Computed values

[HSE06 hybrid DFT] monoclinic Mg2B3 [C2/m, no. 12] (remark: doubtful: it relaxed to a cell whose proportions differ from the given one's by over 8%): E_form = 0.65 eV per atom
[r2SCAN+rVV10] tetragonal AgMg2AlO4 [I-42m, no. 121]: E_form = -2.48 eV per atom
[r2SCAN meta-GGA] cubic CaTiZnGa [F-43m, no. 216]: E_form = -0.16 eV per atom
[PET-OMat-S (machine-learned potential)] Ga3AlAs4 [Pm]: E_form = -0.36 eV per atom
[PET-MAD-S 1.6 (machine-learned potential)] tetragonal SrMgIn3 [I-4m2, no. 119]: E_form = -0.44 eV per atom
[PET-OMat-S (machine-learned potential)] tetragonal La2ZnGa [P4/mmm, no. 123]: E_form = -0.45 eV per atom
[vdW-DF2] orthorhombic In4NP2As [Pmm2, no. 25]: E_form = -0.08 eV per atom
[r2SCAN meta-GGA] trigonal Cd6SSe2Te3 [P3m1, no. 156]: E_form = -0.64 eV per atom